Calculated properties

According to r²SCAN+rVV10, monolayer germanium monosulfide/niobium carbide (100) has an unrelaxed separation energy per unit area of 0.866 J/m2, an interlayer spacing at the contact of 2.848 Å, a contact work function of 3.708 eV and a change in vacuum level upon adsorption of the 2D material of 0.066 eV. At the r²SCAN+rVV10 level, monolayer α-In2Se3 (octahedral In down) on TiSe2 shows an unrelaxed separation energy per unit area of 0.245 J/m2, an interlayer spacing at the contact of 3.367 Å, a contact work function of 5.528 eV and a change in vacuum level upon adsorption of the 2D material of -1.377 eV. According to r²SCAN+rVV10, monolayer MoSSe (Se side down)/aluminum(100) has an unrelaxed separation energy per unit area of 0.407 J/m2, an interlayer spacing at the contact of 3.152 Å, a contact work function of 4.418 eV and a change in vacuum level upon adsorption of the 2D material of 0.798 eV. At the r²SCAN+rVV10 level, monolayer tin monoxide/ruthenium(0001) shows an unrelaxed separation energy per unit area of 1.989 J/m2, an interlayer spacing at the contact of 2.414 Å, a contact work function of 5.166 eV and a change in vacuum level upon adsorption of the 2D material of -1.226 eV. At the r²SCAN+rVV10 level, monolayer WS2 on Nb2CS2 shows an unrelaxed separation energy per unit area of 0.323 J/m2, an interlayer spacing at the contact of 3.262 Å, a contact work function of 5.784 eV and a change in vacuum level upon adsorption of the 2D material of -0.212 eV. According to r²SCAN+rVV10, monolayer arsenene/tantalum nitride (110) (remark: the sheet didn't stay whole) has an unrelaxed separation energy per unit area of 2.850 J/m2, an interlayer spacing at the contact of 2.363 Å, a contact work function of 4.568 eV and a change in vacuum level upon adsorption of the 2D material of 0.002 eV. According to r²SCAN+rVV10, monolayer lead iodide/bismuth(0001) has an unrelaxed separation energy per unit area of 0.241 J/m2, an interlayer spacing at the contact of 3.16 Å, a contact work function of 4.161 eV and a change in vacuum level upon adsorption of the 2D material of -0.107 eV. At the r²SCAN+rVV10 level, monolayer molybdenum disulfide/nickel disilicide (111) shows an unrelaxed separation energy per unit area of 0.373 J/m2, an interlayer spacing at the contact of 3.048 Å, a contact work function of 4.672 eV and a change in vacuum level upon adsorption of the 2D material of 0.093 eV. At the r²SCAN+rVV10 level, monolayer α-In2Se3 (octahedral indium down)/bismuth(01-12) shows an unrelaxed separation energy per unit area of 0.373 J/m2, an interlayer spacing at the contact of 3.325 Å, a contact work function of 4.155 eV and a change in vacuum level upon adsorption of the 2D material of -0.352 eV. At the r²SCAN+rVV10 level, monolayer molybdenum disulfide/CuZn(110) shows an unrelaxed separation energy per unit area of 0.660 J/m2, an interlayer spacing at the contact of 2.475 Å, a contact work function of 4.767 eV and a change in vacuum level upon adsorption of the 2D material of -0.057 eV. At the r²SCAN+rVV10 level, monolayer molybdenum ditelluride/AuIn2(111) shows an unrelaxed separation energy per unit area of 0.469 J/m2, an interlayer spacing at the contact of 2.974 Å, a contact work function of 4.215 eV and a change in vacuum level upon adsorption of the 2D material of 0.025 eV. At the r²SCAN+rVV10 level, monolayer SnSe on Td-WTe2 shows an unrelaxed separation energy per unit area of 0.365 J/m2, an interlayer spacing at the contact of 3.131 Å, a contact work function of 4.713 eV and a change in vacuum level upon adsorption of the 2D material of -0.063 eV. According to r²SCAN+rVV10, monolayer MoS2 on Pd(100) has an unrelaxed separation energy per unit area of 1.659 J/m2, an interlayer spacing at the contact of 2.211 Å, a contact work function of 5.160 eV and a change in vacuum level upon adsorption of the 2D material of -0.032 eV. At the r²SCAN+rVV10 level, monolayer antimonene/cobalt disilicide (110) (remark: the sheet didn't stay whole) shows an unrelaxed separation energy per unit area of 1.414 J/m2, an interlayer spacing at the contact of 2.373 Å, a contact work function of 5.006 eV and a change in vacuum level upon adsorption of the 2D material of -0.557 eV. According to r²SCAN+rVV10, monolayer MoSSe (Se side down)/yttrium(0001) has an unrelaxed separation energy per unit area of 1.622 J/m2, an interlayer spacing at the contact of 2.46 Å, a contact work function of 3.330 eV and a change in vacuum level upon adsorption of the 2D material of 1.670 eV. According to r²SCAN+rVV10, monolayer HfS2 on Ru(10-11) has an unrelaxed separation energy per unit area of 1.809 J/m2, an interlayer spacing at the contact of 1.905 Å, a contact work function of 5.055 eV and a change in vacuum level upon adsorption of the 2D material of 0.031 eV.